First-principles data

Within derived from a calculation of effective masses (r²SCAN on HSE06+D3's structure, without spin-orbit coupling), orthorhombic Hf2N2IBr in No. 25 is found to have a mean hole mass within the layers in r2SCAN of 0.35 mₑ. tetragonal ZnBaPo2 in No. 140 was studied in r²SCAN+rVV10, where its energy of formation equals -1.02 eV/atom. Mg6Cu16Si7-type Ni16Nb6Ge7 (element: Ni) was studied in r²SCAN, where its mean screening shift of Ni 2p3/2 equals -0.22 eV. Within HSE, rhombohedral LiGeS in No. 166 is found to have a theoretical least direct gap of 0.61 eV and a density of 3.06 g/cm³.